1. ordered Na0.5Li2.5Sn (space group #122): r2SCAN E_form -0.33 eV/atom
2. Ti3SnC2 (space group P-3m1): r2SCAN net magnetic moment μ 0.00 μB/atom
3. Nb2Pt (space group #65): r2SCAN average volume per atom 17.0 Å3/atom
4. LaYAc2Sb2 (space group P-4m2): PBEsol E_form -0.82 eV/atom